r2SCAN+rVV10 gives Li2MgSiSe4 (P-42c) a volume of 23 Å³/atom.

DFT-r2SCAN gives M'-type yttrium orthotantalate an electronic permittivity by r2SCAN of 4.30.

DFT-r2SCAN gives GdVO3 (Pnma) a volume of 11 Å³/atom.

PBE+U gives FeCr2O7 (C2) a largest atomic moment of 3.44 μB, a magnetisation of 0.00 T and a lead of parallel spins over the best other order of -9 meV per magnetic atom.

DFT-r2SCAN gives Be2ScF7 (R-3) a net moment of 0.0 μB/atom.

DFT-r2SCAN predicts that SrRhPd4As3 (Cmcm) has a net moment of 0.0 μB/atom.

DFT-r2SCAN gives Ba2ThTiO6 (Fm-3m) a density of 6.97 g/cm³ and a cohesive energy of 6.65 eV/atom.

DFT-PBEsol predicts that TlCdVO4 (Cc) has an energy of formation of -1.7 eV/atom.